Calculated properties

Within HSE06 ΔSCF on r2SCAN+rVV10 geometries, a C atom (in C4F6; bonded to 2 F and C) of reacted hexafluorobutadiene (turned into C5H3F6 (with CH3 from the slab, on Si)) on α-cristobalite SiO2(101) slab terminated by 2.4 Me3SiO and 2.4 OH groups per nm² of surface (surface coverage 0.61 nm⁻²) (remark: not checked against measurements; one of several forms of this termination; other products may be lower) is found to have a C 1s BE shift (reference: C attached to C and 2 F in C4F6 vapor) of -1.66 eV.